DFT results

Ta5NbN6 [Imm2] was studied in DFT (PBE), where its maximum first-shell Nb–neighbour separation r_max equals 2.062 Å.

Within DFT (PBE), TaNbO5 [P2_1/m] (under biaxial strain of +0.8% in the (001) plane) is found to have a maximum first-shell Nb–neighbour separation r_max of 2.208 Å and a strain along the (001) plane normal of -0.651 %.

Within PBE+D3(BJ), NbMoSn2S8 [Pmm2] (under biaxial strain of +1.5% in the (010) plane) is found to have a maximum first-shell Nb–neighbour separation r_max of 2.482 Å and a strain along the (010) plane normal of -0.950 %.

Within DFT (PBEsol), HfNb2TiO8 [Cmm2] (under biaxial strain of +4.5% in the (010) plane) is found to have a maximum first-shell Nb–neighbour separation r_max of 2.235 Å and a strain along the (010) plane normal of -1.983 %.

TaNb7N8 [Fmm2] (uniaxial strain ∥ [001]: -1%) was studied in DFT (PBEsol), where its maximum first-shell Nb–neighbour separation r_max equals 2.220 Å and its ⟨ε⊥⟩ equals 0.239 %.

Within DFT (PBE), Ti4NbN5 [C2/m] (under biaxial strain of +1.5% in the (100) plane) is found to have a maximum first-shell Nb–neighbour separation r_max of 2.206 Å and a strain along the (100) plane normal of -1.039 %.

TiNb3Ru4 [Cmmm] (uniaxial strain ∥ [100]: -1%) was studied in DFT (PBE), where its maximum first-shell Nb–neighbour separation r_max equals 3.322 Å and its ⟨ε⊥⟩ equals 0.389 %.

Within DFT (PBEsol), monoclinic Nb6C5 (under biaxial strain of +4.5% in the (010) plane) is found to have a maximum first-shell Nb–neighbour separation r_max of 2.381 Å and a strain along the (010) plane normal of -2.446 %.

Within DFT (PBE), Ta2Nb3N5 [Cm] (under biaxial strain of -2% in the (001) plane) is found to have a maximum first-shell Nb–neighbour separation r_max of 2.265 Å and a strain along the (001) plane normal of 1.272 %.

NbVO4 [Cmmm] was studied in DFT (r2SCAN), where its maximum first-shell Nb–neighbour separation r_max equals 2.012 Å.

Within DFT (PBE), NbTa3P4 [Pm] (+2.4% uniaxial strain along [100]) is found to have a maximum first-shell Nb–neighbour separation r_max of 2.688 Å and a ⟨ε⊥⟩ of -0.796 %.

Ta3NbTi2C6 [Pm] (+2.25% biaxial strain in the (001) plane) was studied in DFT (PBE), where its maximum first-shell Nb–neighbour separation r_max equals 2.299 Å and its strain along the (001) plane normal equals -1.362 %.

Within DFT (PBE), Ta2NbSi6 [C222] (under biaxial strain of +0.8% in the (001) plane) is found to have a maximum first-shell Nb–neighbour separation r_max of 2.864 Å and a strain along the (001) plane normal of -0.266 %.

Within DFT (r2SCAN), TaNbO4 [Pmmm] (uniaxial strain ∥ [010]: +0.5%) is found to have a maximum first-shell Nb–neighbour separation r_max of 2.097 Å and a ⟨ε⊥⟩ of -0.109 %.

HfZrNb2O8 [P2/m] (uniaxial strain ∥ [001]: +1.6%) was studied in DFT (PBE), where its maximum first-shell Nb–neighbour separation r_max equals 2.196 Å and its ⟨ε⊥⟩ equals -0.599 %.

NbSnPtS6 [Cm] (under biaxial strain of -0.8% in the (010) plane) was studied in PBE+D3(BJ), where its maximum first-shell Nb–neighbour separation r_max equals 2.628 Å and its strain along the (010) plane normal equals 0.304 %.

Within DFT (PBE), Ta3NbO10 [Pm] (-0.5% uniaxial strain along [010]) is found to have a maximum first-shell Nb–neighbour separation r_max of 2.261 Å and a ⟨ε⊥⟩ of 0.050 %.

Nb2MoVO8 [Pm] (uniaxial strain ∥ [100]: +1%) was studied in DFT (PBEsol), where its maximum first-shell Nb–neighbour separation r_max equals 2.073 Å and its ⟨ε⊥⟩ equals -0.416 %.

Within DFT (PBEsol), Pb2SbNbO6 [Amm2] (+1.2% biaxial strain in the (001) plane) is found to have a maximum first-shell Nb–neighbour separation r_max of 1.938 Å and a strain along the (001) plane normal of -2.424 %.

Nb3MoRu5Co3 [Pmm2] (uniaxial strain ∥ [001]: +2%) was studied in DFT (PBE), where its maximum first-shell Nb–neighbour separation r_max equals 2.952 Å and its ⟨ε⊥⟩ equals -0.692 %.

Within DFT (PBE), Nb3W3Zn4 [Amm2] (under biaxial strain of -2.4% in the (010) plane) is found to have a maximum first-shell Nb–neighbour separation r_max of 2.968 Å and a strain along the (010) plane normal of 1.987 %.

Nb3B4 [Immm] (under biaxial strain of -1% in the (001) plane) was studied in DFT (PBE), where its maximum first-shell Nb–neighbour separation r_max equals 2.600 Å and its strain along the (001) plane normal equals 0.560 %.

Within DFT (PBE), Nb2O5 [Cmmm] (uniaxial strain ∥ [100]: -2.4%) is found to have a maximum first-shell Nb–neighbour separation r_max of 2.285 Å and a ⟨ε⊥⟩ of 0.793 %.

Within DFT (r2SCAN), HfZr4NbN6 [Cm] (under biaxial strain of -1.5% in the (001) plane) is found to have a maximum first-shell Nb–neighbour separation r_max of 2.331 Å and a strain along the (001) plane normal of 1.049 %.

BiNbSe4 [P2/m] (under biaxial strain of +1.5% in the (100) plane) was studied in PBE+D3(BJ), where its maximum first-shell Nb–neighbour separation r_max equals 2.640 Å and its strain along the (100) plane normal equals -1.062 %.

Within DFT (PBE), beta-NbNO (uniaxial strain ∥ [001]: -1.5%) is found to have a maximum first-shell Nb–neighbour separation r_max of 2.192 Å and a ⟨ε⊥⟩ of 0.351 %.

NbSn2 [Fddd] (-2.4% uniaxial strain along [001]) was studied in DFT (PBEsol), where its maximum first-shell Nb–neighbour separation r_max equals 2.946 Å and its ⟨ε⊥⟩ equals 0.646 %.

Within DFT (PBEsol), NbW3 [Cmmm] (under biaxial strain of +1.5% in the (001) plane) is found to have a maximum first-shell Nb–neighbour separation r_max of 2.790 Å and a strain along the (001) plane normal of -1.296 %.

Nb3V2CN4 [Amm2] (under biaxial strain of +3% in the (010) plane) was studied in DFT (r2SCAN), where its maximum first-shell Nb–neighbour separation r_max equals 2.278 Å and its strain along the (010) plane normal equals -1.586 %.

Within DFT (PBEsol), Ta2Nb2AsP3 [Cm] (under biaxial strain of +2.4% in the (010) plane) is found to have a maximum first-shell Nb–neighbour separation r_max of 2.632 Å and a strain along the (010) plane normal of -1.927 %.

HfTi2Nb3N6 [C2/m] (uniaxial strain ∥ [001]: -1%) was studied in DFT (PBEsol), where its maximum first-shell Nb–neighbour separation r_max equals 2.265 Å and its ⟨ε⊥⟩ equals 0.303 %.

Within DFT (PBE), Ti2NbVO8 [Pmmm] (-1.5% biaxial strain in the (001) plane) is found to have a maximum first-shell Nb–neighbour separation r_max of 2.000 Å and a strain along the (001) plane normal of 0.626 %.